Calculated properties

Calculations on a-In-Sn-Zn-O (In:Sn:Zn = 1:1:1) containing an H_i defect (mean value over the sites) with r²SCAN (remark: a learned potential made the glass; not checked against measurements; leaves out levels buried in the valence band, so may be too shallow; some of its traps are shallow in r2SCAN, and may ionise in a larger cell) yield a filled Kohn-Sham defect level relative to the conduction band minimum (charge -1, as a hydroxyl beside two trapped electrons) of -0.14 eV.